Calculated properties

PdCo$_6$ (C2/m)
functional: r2SCAN
magnetic moment per atom: 1.60 μB per atom

Sr$_3$RuO$_6$ (R$\bar{3}$)
functional: r2SCAN
magnetic moment per atom: 0.20 μB per atom

HfTa$_3$Si$_2$C$_6$ (P3m1)
functional: r2SCAN
mean atomic volume: 13.2 Å3/atom

tetraphosphorus nonasulfide (P$_4$S$_9$) (P2$_1$/c), -2% axial strain in the [100] direction
functional: r²SCAN+D4
remark: doubtful
direction-averaged hole mass m$_h$ (harmonic mean): 2.364 m₀

Zn$_2$Ga$_3$AlIn$_2$ (Immm)
functional: PBEsol
remark: without LO-TO splitting
maximum zone-center phonon frequency (no LO-TO splitting): 182 cm-1

Sc3Ni4Zn2 (C2/m)
functional: r2SCAN
DOS near E$_F$ (about ±0.2 eV): 0.539 states/eV per atom
arithmetic mean of the Voigt and Reuss shear moduli: 41.77 GPa
Young's modulus E in the Hill approximation: 111.9 GPa
Poisson's ratio from the Hill-averaged bulk and shear moduli: 0.339
aggregate compressional wave velocity V$_P$: 5.219 km/s
aggregate shear-wave velocity V$_S$: 2.574 km/s

Ti$_8$N (P4$_2$/mnm)
functional: HISS
computed bandgap: 0.00 eV

Cu2HgGeSe2Te2 (P1)
functional: SG4
remark: doubtful: it includes the strain energy of another functional's geometry
formation energy per atom: -0.12 eV atom⁻¹